hexagonal Ti3Pd3GeSi2 (P-62m) by LDA -> electronic DOS in a window of about ±0.2 eV centered on the Fermi energy 0.569 states/eV per atom
trigonal barium disilicide by TPSS -> electronic DOS in a window of about ±0.2 eV centered on the Fermi energy 0.346 states/eV per atom, ⟨v_F⟩ 5.912 10⁵ m/s
hexagonal ScTi2B6 (P6/mmm), on the lattice of ScV2B6 by HSE -> electronic DOS in a window of about ±0.2 eV centered on the Fermi energy 0.141 states/eV per atom
fluorite-type CoSi2 (Fm-3m), +1% biaxial strain in the (110) plane by GGA-PBEsol -> electronic DOS in a window of about ±0.2 eV centered on the Fermi energy 0.349 states/eV per atom, ⟨v_F⟩ 7.351 10⁵ m/s, isotropically averaged Drude plasma energy 6.410 eV, mean ρ_0 × λ over crystal directions 9.272 10⁻¹⁶ Ω m², energy difference ΔE with respect to the unstrained lattice 2.493 meV atom⁻¹, mean in-plane stress (negative in compression) 3.050 GPa; vs experimental value: unstrained CoSi2 (Fm-3m): plasma energy = 5.8 eV (optical)
CdSn (Pm-3m) by vdW-DF3-opt2 -> electronic DOS in a window of about ±0.2 eV centered on the Fermi energy 0.483 states/eV per atom
cubic PdCd (Pm-3m) by LAK -> electronic DOS in a window of about ±0.2 eV centered on the Fermi energy 0.406 states/eV per atom
cubic ordered In0.75Ga0.25 (Pm-3m), on the lattice of Mg3Ga by optPBE-vdW -> electronic DOS in a window of about ±0.2 eV centered on the Fermi energy 0.452 states/eV per atom, ⟨v_F⟩ 11.63 10⁵ m/s
tetragonal CaZnIn5 (P4/mmm) by WC -> electronic DOS in a window of about ±0.2 eV centered on the Fermi energy 0.409 states/eV per atom
1T-titanium disulfide, +3.38% shear strain between [11-20] and [1-100] by GFN1-xTB (tight binding) -> electronic DOS in a window of about ±0.2 eV centered on the Fermi energy 1.657 states/eV per atom, ⟨v_F⟩ 0.493 10⁵ m/s, energy difference ΔE with respect to the unstrained lattice 2.823 meV atom⁻¹, shear stress 1.532 GPa
Zr2InN MAX phase, -1.5% biaxial strain in the (0001) plane by r²SCAN+SOC -> electronic DOS in a window of about ±0.2 eV centered on the Fermi energy 0.382 states/eV per atom, energy difference ΔE with respect to the unstrained lattice 6.450 meV atom⁻¹, mean in-plane stress (negative in compression) -4.089 GPa
tetragonal ordered ZrCuGe0.5Si0.5As (P-4m2) by r²SCAN+D3(BJ) -> electronic DOS in a window of about ±0.2 eV centered on the Fermi energy 0.155 states/eV per atom
cubic Mg2AuAg (Fm-3m), started as Fm-3m by HSE -> electronic DOS in a window of about ±0.2 eV centered on the Fermi energy 0.243 states/eV per atom, ⟨v_F⟩ 14.29 10⁵ m/s
Sc3Si2 (P4/mbm) by BEEF-vdW -> electronic DOS in a window of about ±0.2 eV centered on the Fermi energy 1.040 states/eV per atom
tetragonal rhodium aluminide (RhAl) (P4mm) by HSE -> electronic DOS in a window of about ±0.2 eV centered on the Fermi energy 0.427 states/eV per atom
CoB (Pnma) by PBEsol+SOC -> electronic DOS in a window of about ±0.2 eV centered on the Fermi energy 0.210 states/eV per atom
La2NiZn (Amm2), at 6 GPa by OFR2 -> electronic DOS in a window of about ±0.2 eV centered on the Fermi energy 0.987 states/eV per atom, ⟨v_F⟩ 2.595 10⁵ m/s